First-principles data

Calculations on Co_Si at the (112)[1-10] symmetric tilt grain boundary in C11b MoSi2 (substitutional at the most compressed Si site, one solute per 0.82 nm²) with r2SCAN (remark: not checked against measurements) yield a segregation energy E_seg (zero: solute substituting in bulk MoSi2, negative: bound) of -0.39 eV.
With r2SCAN, we obtain for substitutional Mo on Si sites at the MoSi2(110)/TiN(111) interface (tetragonal MoSi2, N-terminated TiN) (Si replaced by an antisite 0.1 Å from the interface, coverage one antisite per 0.71 nm², 4 and 9 surface cells matched, relative rotation 0.1°, TiN strained 0.9% and 0.6%) (remark: not checked against measurements; an idealized interface, with no sites tried inside the TiN; the antisite atom relaxes over 1 Å off that site) a segregation energy E_seg (zero: solute substituting in bulk MoSi2, negative: bound) of -2.91 eV.